Al₄InN₅ in I4/m by GGA-PBEsol -> cell volume per atom 9.2 Å³ per atom
WMo in R3, neutral W-on-Mo antisite (14-fold site), 32-atom cell, Mo-rich by DFT-LDA (remark: doubtful: it includes the strain energy of another functional's geometry) -> ΔE_f -0.23 eV
CrP(100) surface in I4₁md, film thickness 7.5 Å by GGA-PBEsol (remark: doubtful) -> average nearest-neighbor distance ⟨d_NN⟩ 2.285 Å, slab thickness between the outermost nuclei 6.342 Å, min. internuclear distance 2.250 Å
Ga₆In₂P₇As in R3m, point defect Sn_{Ga} (site 5 of 6), sublattice concentration 1/18 by TM (remark: doubtful: it includes the strain energy of another functional's geometry) -> energy of substitution 1.53 eV
Ni₄CaAsP₂ in P4/mmm, point defect Sb_{P}, sublattice concentration 1/8 by r2SCAN meta-GGA -> energy of substitution 1.19 eV
Zr₃HfSe₆ in R3 by r2SCAN meta-GGA -> electronic DOS in a window of about ±0.4 eV centered on the Fermi energy 0.449 states/eV per atom, ΔH_mix relative to Hf₂Se₃ (R-3) and Zr₂Se₃ (R-3) -1.990 meV per atom
SnGeS₂Se₂ in P2₁/m, two-dimensional crystal, 3L by rev-vdW-DF2 -> calculated band gap 0.38 eV
Ta₂NiO₆ in P4₂/mnm, point defect Re_{Ni}, sublattice concentration 1/4 by HSE06 hybrid DFT (remark: doubtful) -> calculated max. energy gap near E_F 1.559 eV
Ba₄PI₅ in P-1 by HSE06 hybrid DFT -> calculated max. energy gap near E_F 2.489 eV, calculated gap between the highest occupied and lowest unoccupied levels 2.489 eV
Co₂Ge₃Sn in Aem2 by r2SCAN meta-GGA -> volumetric mass density 8.219 g/cc, average nearest-neighbor distance ⟨d_NN⟩ 2.482 Å, a-axis lattice constant 5.768 Å, unit-cell edge length b 10.99 Å, length of lattice vector c 5.793 Å, average bond length from Sn to its 11 closest atoms 2.831 Å
CrW₂MoTa₂N₆ in C2/m by r2SCAN meta-GGA -> average bond length from Mo to its 6 closest atoms 2.191 Å, average bond length from W to its 6 closest atoms 2.196 Å
InAgLaSr(110) surface in F-43m, film thickness 8.2 Å by HSE06 hybrid DFT -> work function 3.14 eV